Computed values

HSE06 on r2SCAN geometries gives an O atom (of a hydroxyl; neighbours Ga at 1.87 Å (which has 5 O); H at 0.969 Å; 0.97 Å from the defect) at interstitial H (charge -1; as a hydroxyl; nearest metals Ga at 2.4 Å, Zn at 2.6 Å, In at 3.0 Å, Ga at 3.1 Å and Zn at 3.3 Å) in amorphous InGaZnO_x (In/Ga/Zn molar ratio 1/3/2) (remark: such values missed their lab check; a learned potential made the glass; metals trap two of the electrons, and in HSE06 such forms are almost never as stable as charge +1; includes a lasting rearrangement of the glass; the sign means little, as η is near 1) a quadrupole coupling C_Q of ¹⁷O of 7.24 MHz and a field-gradient asymmetry η of 0.88.
LAK + Boltzmann transport with a constant relaxation time gives Ta5GeB2 in I4/mcm (r2SCAN structure) (remark: the same calculation in r2SCAN missed its lab check on Hall coefficients for a constant mean free path) an ordinary weak-field Hall coefficient at 295 K (negative if electron-like) (field along a) of 5.24 ×10⁻¹⁰ m³/C, an ordinary weak-field Hall coefficient at 295 K (negative if electron-like) (field along c) of 5.57 ×10⁻¹⁰ m³/C and an ordinary weak-field Hall coefficient at 295 K (negative if electron-like) (averaged over directions) of 5.35 ×10⁻¹⁰ m³/C.
ωB97X-D3(BJ) gives gaseous SnMe2(OH)2⁺ (doublet, cation of: dihydroxodimethyltin) a Hirshfeld charge on the Sn atom of 0.81 e, a Hirshfeld charge on each methyl ligand of 0.07 e, a Hirshfeld charge on each hydroxo ligand of 0.02 e, a Hirshfeld spin population on the Sn atom of 0.00, a Hirshfeld spin population on each methyl ligand of 0 and a Hirshfeld spin population on each hydroxo ligand of 0.50.
rev-vdW-DF2//r2SCAN+rVV10 gives tetrakis(dimethylamido)hafnium adsorbed on a full inhibitor layer of butanal (bound by butanal → C4H8O*; 0.9 per nm²) on a-Si3N4 slab terminated by NH2 (4.3 nm⁻²) and NH (4.3 nm⁻²) (A = 1.16 nm² per cell) (remark: not checked against measurements; one patch of a glass that a learned potential made; the slab has a lower form) a molecular adsorption energy (negative if bound) of -0.85 eV.
r²SCAN predicts that an interstitial N2 molecule in amorphous InGaZnO4 (charge 0, as an N2 molecule, with N bonded to no metal, and N bonded to no metal) (remark: a learned potential made the glass) has a N-N bond length of 1.093 Å, a highest harmonic wavenumber of the defect's atoms, with the host held of 2396 cm-1 and a mean Bader charge of that N of -0.04 e.
r²SCAN gives C on O's site next to interstitial Cu in α-quartz SiO2 in P3221 (charge -1, C1 symmetry) a mean distance from C to 3 Si neighbours (for the defect's C) of 1.746 Å and a net spin moment of 0 μB.
HISS gives F at an interstitial site in amorphous In-Zn oxide (In:Zn = 1:5 at. ratio) (at a site where it rests at charge -1 as a fluoride ion, with F bonded to Zn at 2.03 Å, Zn at 2.13 Å, Zn at 2.46 Å, Zn at 2.47 Å, In at 2.63 Å, Fermi level at the conduction band minimum, against ½F2) (remark: a learned potential made the glass; not checked against measurements; one site in one model; includes a lasting rearrangement of the glass) a formation energy (charge -1) of -3.12 eV.
rev-vdW-DF2//r2SCAN+rVV10 gives the ligand transfer F* + BCl3 → Cl* + BFCl2, which hands Cl to a top Mg atom (originally bonded to 5 F) on (110) MgF2 (surface area of 1.58 nm² per cell) (remark: r2SCAN+rVV10 missed its lab check on barriers; a higher saddle may lie on the way; no saddle was found; the ligand ends on another atom) an overall barrier (largest rise from any state to a later one, desorption included) of 0.46 eV.
r2SCAN+rVV10//rev-vdW-DF2 gives the reaction Mo(Cp)* + O* → Mo(cyclo[CCHCHCHCH])* + OH* on Mo(111) (remark: this method puts whole depositions too far uphill) a reaction energy (each species adsorbed separately) of 0.83 eV.
LAK ΔSCF on r2SCAN geometries gives an In atom (neighbours O at 2.16, 2.18, 2.32, 2.33 and 2.38 Å; H at 1.75 Å; nearest metal In at 3.20 Å; 1.75 Å from the defect) at interstitial H (charge -1; as H on metal; nearest metals In at 1.7 Å, In at 2.1 Å, In at 3.1 Å, Ga at 3.2 Å and Ga at 3.4 Å) in amorphous InGaZnO_x (In/Ga/Zn molar ratio 4/1/1) (remark: not checked against measurements; a learned potential made the glass; usually not the lowest form at this charge; without the cell's charged background, about 0.2 eV higher per unit of positive charge) a core-level In 3d binding-energy shift (relative to its element's mean in the defect-free film) of 0.05 eV.
r²SCAN gives Cl at a vacancy trap on the Al sublattice of Al3Ru2 in No. 139 (energetically most favorable Al site) (remark: not checked against measurements) a log10 of the vacancies per host atom needed to trap half of the Cl (100 °C) of -62.3, a log10 of the vacancies per host atom needed to trap half of the Cl (400 °C) of -34.8 and a log10 of the vacancies per host atom needed to trap half of the Cl (800 °C) of -22.1.
r²SCAN gives an O atom (bonded to 3 In and 1 Zn; 2.95 Å from the defect) at an O vacancy (charge +2; the missing O was bonded to 2 In and 2 Zn; nearest metals Zn at 1.9 Å, In at 2.2 Å, In at 2.3 Å, Zn at 2.5 Å and In at 3.6 Å) in amorphous In-Ga-Zn oxide (In:Ga:Zn = 3:1:2) (remark: such values missed their lab check; a learned potential made the glass) a quadrupole coupling C_Q of ¹⁷O of 3.23 MHz and a field-gradient asymmetry η of 0.64.